{"compound": "a-HfO₂/a-In₂O₃ interface with a nearby oxygen vacancy", "system": "mixed Hf/In coordination (3 Hf, 1 In), 2.0 Å inside a-HfO₂ from interface 1", "method": "HISS", "remark": "one site in one model; shallow levels aren't counted; a lower state of another sort isn't counted; a lower structure may be missing", "Fermi-level-independent charge state in the band gap of amorphous In₂O₃ [e]": 2}